DFT results

- H-terminated diamond(110), neutral As atom on C's site, surface cell area 1.07 nm²: HSE06-D3(BJ)//r²SCAN+rVV10 (remark: r2SCAN+rVV10 missed its lab check; a carrier lies partly on the slab's underside; includes a rearrangement of the surface; its electronic state is in doubt) segregation energy from the fifth atomic layer to the top atomic layer (negative if favourable) -3.72 eV